## TaNi6In (P63/mmc, hexagonal)
DFT (r2SCAN) results
heat of formation: -0.18 eV per atom

## SbB3O6 (C2, monoclinic)
DFT (r2SCAN) results
magnetization M: 0.00 Bohr magnetons per atom

## MgNi4Al8 (I4/mmm)
DFT (r2SCAN) results
majority-minus-minority spin polarisation of the current: 0.00 %
min. plasma freq. over all directions: 4.08 eV
highest Drude plasma frequency along any direction: 4.80 eV
product of bulk resistivity and electron mean free path: 14.7 10⁻¹⁶ Ω m²
ρ × λ (best axis): 13.9 10⁻¹⁶ Ω m²
highest ρλ among the transport axes: 16.6 10⁻¹⁶ Ω m²

## yavapaiite-type BaGe(PO4)2
hybrid DFT (HSE06) results
heat of formation: -2.46 eV per atom

## Sr3GaN3 (P63/m, hexagonal)
DFT (r2SCAN) results
ion-clamped dielectric constant: 6.07
frequency of the lowest Γ-point optical mode: 104 cm^-1
highest zone-centre phonon wavenumber with the longitudinal-optical (LO) correction: 615 cm^-1
ω_min of the polar optical modes: 139 cm^-1
Δn(0): 0.0764

## RbNa2NbO4 (I-42m, tetragonal)
hybrid DFT (HSE06) results
theoretical band gap: 5.75 eV

## Pd5Zn2P (Pbam, orthorhombic)
DFT (r2SCAN) results
shear modulus: 42 GPa
Young's modulus: 116 GPa

## Bi2Ge3O9 (P63/m)
Meep, on r2SCAN with the gap of HSE06 results
flat-lens zone efficiency η under 633 nm illumination: 20.5 %

## TiW (Cmmm)
DFT (r2SCAN) results
heat of formation: 0.01 eV per atom

## BaCdAsF (P4/nmm, tetragonal)
hybrid DFT (HSE06) results
theoretical band gap: 1.66 eV

## Ca3Ge2O7 (Cmc21, orthorhombic), temperature: 300, grain: 20, mass of: Ca, mass: 70.8
Boltzmann equation in r2SCAN, with Ca's mass set to 70.8 results
directionally averaged κL at 300 K from the r2SCAN phonon BTE with one element's mass altered: 4.22 W m⁻¹ K⁻¹
lattice thermal conductivity along the most conductive direction at 300 K (BTE, r2SCAN, atomic mass of one element changed): 4.42 W m⁻¹ K⁻¹
lowest directional κL at 300 K (r2SCAN, phonon BTE, mass of one element altered): 3.96 W m⁻¹ K⁻¹
ratio of maximum to minimum directional lattice thermal conductivity at 300 K from the Boltzmann transport equation with r2SCAN and an altered atomic mass for one element: 1.12
orientationally averaged lattice thermal conductivity κl at 300 K with monoisotopic elements and mass substitution on one species (Peierls–Boltzmann equation, r2SCAN): 4.24 W m⁻¹ K⁻¹
average frequency-normalised phonon broadening at 300 K from Boltzmann transport in r2SCAN with a modified mass for one element: 2.94 %

## Ca4MnO5 (I4/m, tetragonal), (001) facet
r2SCAN+U results
ionization energy: 3.40 eV